At the r2SCAN level, an O atom (bonded to 3 In and 1 Zn at 1.92 to 2.37 Å) in amorphous InGaZnO4 of low density (5.53 g/cm³) (defect-free, quenched sample 7) (remark: such values missed their lab check; a learned potential made the glass) shows a ¹⁷O C_Q of -2.65 MHz and an asymmetry ηQ of the quadrupole coupling tensor of 0.72.